According to r2SCAN, SrZn(SeO3)2 in P21/c has a theoretical density of 4.30 g cm⁻³, an energy relative to competing phases of -3 meV/atom and an atomisation energy per atom of 4.17 eV/atom. In the lab, SrZn(SeO3)2 (phase not stated) shows a density of 4.35 g/cm³ (monoclinic, calculated from X-ray cell). According to r2SCAN, MgZn11Ti24O60 in Imm2 has an atomic volume of 13.2 A^3/atom.